Calculations on Ca on Al's site next to a vacancy of N in wurtzite AlN (P63mc) (charge -1, spin 1/2, about C1 symmetry, nucleus: Ca with 4 N at 2.20 to 2.95 Å, part of the defect, 2.94 Å from the atom with the most spin) with PBEsol on HSE06 geometries yield a quadrupole coupling eQVzz/h of ⁴³Ca of 1.42 MHz and a net spin on the atom (in its Voronoi cell) of 0.140 electrons.